DFT results

bridgmanite (MgSiO3) (Pnma)
functional: MACE-MPA-0 (machine-learned potential)
relative energy vs. the Pbcn polymorph: 230.6 meV atom⁻¹

rutile-type MgH2
functional: LDA
remark: doubtful: it includes the strain energy of another functional's geometry
relative energy vs. the Pbcn polymorph: 2.18 meV atom⁻¹